Calculated properties

With r2SCAN, we obtain for the (010) surface of Tl2ZnTe2 [Ibam] an E_surf of 0.1 J/m^2. Calculations on the (10-1) surface plane of monoclinic GeB2As4O11 [C2] with r2SCAN yield an E_surf of 0.6 J/m^2. Calculations on the (130) surface plane of orthorhombic Zr3GaO [Cmcm] with r2SCAN yield an E_surf of 1.6 J/m^2. Calculations on the (001) surface plane of orthorhombic Al9Sb5Te6 [Pmm2] with r²SCAN+rVV10 (remark: may be polar) yield an E_surf of 0.5 J/m^2. Calculations on the (21-30) surface plane of hexagonal Na6ZnO4 [P63mc] with r2SCAN yield an E_surf of 0.6 J/m^2. With r2SCAN, we obtain for the (01-12) surface plane of rhombohedral Be10O7N2 [R3m] an E_surf of 1.7 J/m^2. Calculations on the (100) surface plane of tetragonal Tl2GaAlTe4 [I-42m] with r2SCAN yield an E_surf of 0.2 J/m^2. With r2SCAN, we obtain for the (111) surface of Ca2Fe2N3 [C2/m] an E_surf of 1.1 J/m^2. Calculations on the (010) surface plane of orthorhombic KCuO2 (potassium cuprate(III)) [Cmcm] with r²SCAN+U yield an E_surf of 0.4 J/m^2. Calculations on the (01-18) surface of SrCa2Zn4ON4 [R3m] with r2SCAN yield an E_surf of 0.8 J/m^2. With r2SCAN, we obtain for the (100) surface of MgSiN2 [P41212] an E_surf of 1.7 J/m^2. With r²SCAN+rVV10, we obtain for the (001) surface of PbSe4 [P1] an E_surf of 0.1 J/m^2. Calculations on the (110) surface plane of cubic AlRe3O12 (aluminum perrhenate) [Ia-3] with r2SCAN (remark: may be polar) yield an E_surf of 0.7 J/m^2. With r²SCAN+rVV10, we obtain for the (101) surface of Mg3As2 [P42/nmc] an E_surf of 0.7 J/m^2. With r2SCAN, we obtain for the (011) surface of BaLa2Hf(BO3)4 [P-1] (remark: may be polar) an E_surf of 0.8 J/m^2. With r²SCAN+rVV10, we obtain for the (001) surface plane of orthorhombic Li2B [Cmcm] an E_surf of 0.5 J/m^2. With r2SCAN, we obtain for the (102) surface plane of orthorhombic YCoC2 [Amm2] (spin-paired calculation) an E_surf of 1.8 J/m^2. With r²SCAN+rVV10, we obtain for the (221) surface plane of monoclinic PbBi2Te4 [C2/c] an E_surf of 0.3 J/m^2. With r2SCAN, we obtain for the (103) surface of GaAl3As4 [I-42m] an E_surf of 1.1 J/m^2. With r2SCAN, we obtain for the (21-30) surface plane of hexagonal MoO3 (molybdenum(VI) oxide) [P63/m] an E_surf of 0.3 J/m^2. With r2SCAN, we obtain for the (01-11) surface of Sr2SF2 [P-3m1] an E_surf of 0.4 J/m^2. With r²SCAN+rVV10, we obtain for the (10-2) surface plane of monoclinic SOF2 (thionyl fluoride) [P21] an E_surf of 0.1 J/m^2. Calculations on the (001) surface of Na3YSi6O15 [C2/m] with r2SCAN (remark: may be polar) yield an E_surf of 1.2 J/m^2. With r2SCAN, we obtain for the (112) surface plane of tetragonal CsLiWO4 (cesium lithium tungstate) [I-4] an E_surf of 0.3 J/m^2.